First-principles data

hexagonal SiC (P6₃mc), interstitial Li atom at a (6,2) stacking fault (double Shockley type) on the (0001) plane, 4H stacking, Zhdanov indices ordered towards the Si face, total charge +1 e by PBEsol on rescaled r²SCAN geometries (VASP) (remark: not checked against measurements; the roomier sites of the hexagonal layers at the fault's edges weren't tried; uncertain by about 0.01 eV from the potential step across the fault) => segregation energy (on the lowest site near the fault's middle, negative if bound, from the side of the polar fault on which the guest's energy is lower) 0.013 eV
Janus monolayer of SnS-type SiGeSe₂ with the SiSe half above and the GeSe half below, relaxed from a polar initial structure by LDA (remark: not checked against measurements; another form is lower than the polar one) => lattice constant along the armchair axis 4.010 Å, lattice constant along the zigzag axis 3.851 Å, thickness between its outer atomic planes 2.56 Å, polar displacement of the metals along the armchair axis 0.270 Å, in-plane 2D polarization 338 pC/m, electrostatic potential step (vacuum above minus below) -0.320 V